Computed values

Calculations on Ga2SnTe (110) (I-42d, No. 122) (6.5-Å-thick slab) with DFT-LDA (remark: doubtful: it includes the strain energy of another functional's geometry) yield a specific surface energy of 0.61 J m-2.